Calculated properties

Calculations on a recoiling Ga atom in gallium(III) antimonide (GaSb) in F-43m (144-atom simulation box at 0 K, one trajectory at recoil energy 8.29 eV, 4 bonded Sb neighbours, knock-on direction tilted approx. 3° from [110] and 38° from the direction towards one of them, Ga atom 4.3 Å forward along the recoil axis and 0.2 Å off it) with HSE06 on r2SCAN geometries (remark: not checked against measurements) yield a trajectory's peak potential energy above that of the defect-free crystal of 7.66 eV.